Calculated properties

According to r2SCAN+rVV10, the etch step (*O)3SiF + H(g) → (*O)2SiHF + *O• (H• breaking the Si-O back bond, from the Si side) on (101) surface of α-cristobalite SiO$_2$ with 4.9 fluorine atoms per square nanometer (cell area 1.63 nm²) has a vacuum-referenced highest occupied eigenvalue of the slab prior to the step of -9.39 eV, a lowest unoccupied orbital energy of the initial slab on the absolute vacuum scale of -2.33 eV and a change in outward dipole moment per cell from the initial surface to the adsorbed products of 0.09 e Å.

According to HSE06//r2SCAN+rVV10, initially bare Si(100), with buckled dimers (p(2×2)), after adsorbing 6.8 HCl per nm² (1.18 nm² cell) (remark: a rebuilt layer, which a real surface needn't reach; r2SCAN+rVV10 missed its lab check on level shifts) has an E$_v$ of the slab relative to E$_{vac}$ of -6.39 eV and a slab E$_C$ relative to the vacuum level of -4.33 eV.

At the r2SCAN+rVV10 level, the reaction SiH3(NiPr2) → SiH3* + NiPr2* (dissociative adsorption) on bare β-Si3N4(0001) (cell area 1.50 nm²) shows a position of the slab's highest filled level on the vacuum scale prior to the reaction step of -6.21 eV and a position of the initial slab's lowest empty electronic state relative to E$_{vac}$ of -3.34 eV.